Calculated properties

1. rutile niobium(IV) oxide, pressurized to 2.5 GPa: BLYP DOS near EF (about ±0.2 eV) 0.567 states/eV per atom
2. AuInPd2 (space group P4/mmm): N12 DOS near EF (about ±0.2 eV) 0.299 states/eV per atom, elastic constant C11 149.6 GPa, elastic constant C12 151.9 GPa, elastic constant C13 133.1 GPa, elastic constant C33 193.9 GPa, elastic constant C44 65.25 GPa
3. CaNi4SiP2 (space group P4/mmm): r²SCAN DOS near EF (about ±0.2 eV) 0.571 states/eV per atom
4. CuPd2In (space group Fm-3m): r2SCAN+D3(BJ)-ATM DOS near EF (about ±0.2 eV) 0.378 states/eV per atom, average vF 8.668 10⁵ m/s
5. Pd2Cu3In (space group P-62m), on the lattice of Au2Cu3In: r²SCAN DOS near EF (about ±0.2 eV) 0.339 states/eV per atom, free-carrier plasma energy averaged over all directions 5.877 eV, ab-plane unscreened plasma frequency 5.993 eV, c-axis Drude plasma frequency 5.637 eV, direction-averaged resistivity scaling figure of merit (ρ0λ) 11.50 10⁻¹⁶ Ω m², basal-plane ρλ 11.19 10⁻¹⁶ Ω m²
6. VPt (space group P4/mmm): HSE12s+SOC DOS near EF (about ±0.2 eV) 0.436 states/eV per atom, average vF 6.748 10⁵ m/s
7. Hf2RhAu3 (space group P4mm), -0.5% [110] uniaxial strain: HSE06 DOS near EF (about ±0.2 eV) 0.348 states/eV per atom, E_strained − E_unstrained 0.368 meV per atom, tension-positive uniaxial stress -1.344 GPa
8. ZrPdIn (space group Cmcm): HISS DOS near EF (about ±0.2 eV) 0.457 states/eV per atom
9. niobium(II) oxide (space group R-3m): HSE06 DOS near EF (about ±0.2 eV) 0.377 states/eV per atom, average vF 8.958 10⁵ m/s
10. B2 NiMn (space group Pm-3m): mBEEF DOS near EF (about ±0.2 eV) 0.439 states/eV per atom, average vF 5.166 10⁵ m/s, electron spin polarization in an energy window around EF -31.31 %, maximum site-projected spin moment 3.866 μB
11. AuZn3 (space group P63/mmc): HSE06 DOS near EF (about ±0.2 eV) 0.207 states/eV per atom
12. ScNiSi (space group P-62m), on the lattice of ScNiAl: optPBE-vdW DOS near EF (about ±0.2 eV) 0.424 states/eV per atom
13. Zr6RhSn (space group Pm-3): r²SCAN DOS near EF (about ±0.2 eV) 1.223 states/eV per atom
14. VCoGe (space group P63/mmc): r²SCAN (remark: doubtful: the average over energy may be far from the value at the Fermi level itself, and can even change the other way) DOS near EF (about ±0.2 eV) 0.994 states/eV per atom
15. TaNi6In (space group P4/mmm): PBEsol DOS near EF (about ±0.2 eV) 0.185 states/eV per atom, VRH shear modulus G 103.1 GPa, E_VRH 265.4 GPa, elastic constant C11 311.2 GPa, elastic constant C12 158.9 GPa, elastic constant C13 157.4 GPa
16. Zr3TiBi2As2 (space group P3m1): PBEsol DOS near EF (about ±0.2 eV) 0.305 states/eV per atom, VRH shear modulus G 58.71 GPa, E_VRH 149.3 GPa, elastic constant C11 157.6 GPa, elastic constant C12 75.63 GPa, elastic constant C13 86.86 GPa
17. Rh3PtAl4 (space group Pmmm): LDA (VWN) DOS near EF (about ±0.2 eV) 0.264 states/eV per atom
18. 1T-silicon ditelluride (space group P-3m1), -2% [11-20] uniaxial strain: LDA DOS near EF (about ±0.2 eV) 0.459 states/eV per atom, average vF 5.427 10⁵ m/s
19. VFeF6 (space group R-3): PBEsol DOS near EF (about ±0.2 eV) 0.615 states/eV per atom, electron spin polarization in an energy window around EF -100 %, maximum site-projected spin moment 3.764 μB
20. Hf2Bi (space group I4/mmm): LDA DOS near EF (about ±0.2 eV) 0.909 states/eV per atom
21. Sc3ZnAl2 (space group P4/mmm): SCAN+rVV10 DOS near EF (about ±0.2 eV) 0.517 states/eV per atom
22. Ir2Ni (space group Immm): r²SCAN DOS near EF (about ±0.2 eV) 1.074 states/eV per atom, average vF 3.735 10⁵ m/s, VRH shear modulus G 166.4 GPa, E_VRH 427.1 GPa, Hill-averaged Poisson ratio 0.283, longitudinal wave velocity of the polycrystalline aggregate 5.424 km/s
23. Hf2CS (space group R-3m), at the lattice parameters of Hf2CSe: WC DOS near EF (about ±0.2 eV) 0.338 states/eV per atom, average vF 3.784 10⁵ m/s
24. Pt5AlGa (space group P4/mmm): r²SCAN DOS near EF (about ±0.2 eV) 0.677 states/eV per atom
25. BaAl4 (space group I4/mmm): WC DOS near EF (about ±0.2 eV) 0.278 states/eV per atom
26. Cr2AlB (space group P63/mmc), -0.8% [11-20] uniaxial strain: HSE06 DOS near EF (about ±0.2 eV) 0.175 states/eV per atom, E_strained − E_unstrained -0.011 meV per atom, tension-positive uniaxial stress -0.785 GPa
27. Au3AgZn2 (space group P4/mmm): HLE17 DOS near EF (about ±0.2 eV) 0.252 states/eV per atom
28. Al2BiAsTe4 (space group P2/m): AM05 DOS near EF (about ±0.2 eV) 0.478 states/eV per atom
29. Sr2Ni2Si5Ge (space group Amm2), pressurized to 6 GPa: vdW-DF-cx DOS near EF (about ±0.2 eV) 0.296 states/eV per atom
30. NiCuTe (space group F-43m), -1% isotropic strain within the (001) plane: LDA DOS near EF (about ±0.2 eV) 0.504 states/eV per atom, average vF 6.007 10⁵ m/s, E_strained − E_unstrained 1.115 meV per atom, average in-plane stress (tensile positive) -1.000 GPa
31. Au2CuSn (space group R3m), -1.5% isotropic strain within the (10-10) plane: r2SCAN+D3(BJ)-ATM DOS near EF (about ±0.2 eV) 0.324 states/eV per atom, average vF 9.984 10⁵ m/s, average in-plane stress (tensile positive) -0.128 GPa
32. Ti3Te (space group Pm-3n): HSEsol DOS near EF (about ±0.2 eV) 1.032 states/eV per atom